Computed values

When Te substituting for S in La8P3NS3 (R-3m) (1 in 6) is calculated with BEEF-vdW (remark: doubtful: it includes the strain energy of another functional's geometry), the substitution energy is 1.80 eV. We ran DFT-LDA on Bi substituting for Te in W3MoS7Te (P3m1) (1 in 4) (remark: doubtful: it includes the strain energy of another functional's geometry) and found that its substitution energy is 1.26 eV. We ran r2SCAN meta-GGA on a boron atom occupying a nitrogen lattice site (B_N) (site 3 of 3) in TiZr2Hf3N6 (P-3m1, #164) (1 in every 24 substituted) (remark: doubtful) and found that its substitution energy is 2.15 eV. We ran HSE06 hybrid DFT on Hf substituting for Zr (site 1 of 4) in Zr5Ti3N8 (Cmm2) (1 in 10) and found that its substitution energy is 0.01 eV. We ran GGA-PBEsol on a lithium atom occupying a gallium lattice site (Li_Ga) (site 1 of 3) in Ga5Zr3 (Cmcm, #63) (1 in every 20 substituted) and found that its substitution energy is 0.73 eV. When a copper atom occupying an iridium lattice site (Cu_Ir) in IrRuMo3W3 (R3, #146) (1 in every 4 substituted) is calculated with GGA-PBEsol, the substitution energy is 1.17 eV. When a lead atom occupying a titanium lattice site (Pb_Ti) in GaTi2N (P63/mmc, #194) (1 in every 16 substituted) is calculated with DFT-LDA (remark: doubtful: it includes the strain energy of another functional's geometry), the substitution energy is 5.46 eV. When an antimony atom occupying a tellurium lattice site (Sb_Te) (site 1 of 3) in MoWSeTe3 (Pmm2, #25) (1 in every 12 substituted) is calculated with rev-vdW-DF2, the substitution energy is 1.17 eV.